Sr-Mg-In compound Sr3MgIn2 [No. 123] by N12 => calculated electronic band gap 0.0 eV
Ti3Se4 (titanium selenide) [No. 12], (110) surface, 10.0-Å-thick slab by GGA-PBEsol => work function φ 4.6 eV
NaTlO2 (sodium thallium oxide) [No. 141], (001) surface, 9.4-Å-thick slab by GAM (remark: doubtful) => work function φ 5.2 eV
K3NaAg2As2 (potassium sodium silver arsenide) [No. 6], strontium substituting for potassium (next to 4 Ag, 4 As, 4 K and 3 Na), 1 out of 12 by GGA-PBEsol => calculated maximum gap around the Fermi energy 0.786 eV, calculated E_LUMO − E_HOMO 0.000 eV